Computed values

With r2SCAN meta-GGA, we obtain for a defect pair of a substitutional Ca impurity at the Hf site and a substitutional N impurity at the O site (Ca_Hf–N_O) in monoclinic hafnium dioxide (ground-state structure at each charge state q) (remark: the supercell may bias an open shell's anisotropy; not checked against measurements) a dE_f/dε_∥ ((001) biaxial strain, tension positive, charge state +1, EF = E_VBM) of -170 meV/% and a formation energy change per unit tensile strain under [100] uniaxial stress, q = +1, EF at the valence band maximum of -80 meV/%.
With DD-r2SCAN, we obtain for a defect pair of a substitutional Hf impurity at the Al site and a substitutional Mg impurity at the Al site (Hf_Al–Mg_Al) in θ-aluminium oxide (ground-state structure at each charge state q) (remark: the supercell may bias an open shell's anisotropy; not checked against measurements) a dE_f/dε_∥ ((001) biaxial strain, tension positive, charge state +1, EF = E_VBM) of -353 meV/% and a formation energy change per unit tensile strain under [100] uniaxial stress, q = +1, EF at the valence band maximum of -89 meV/%.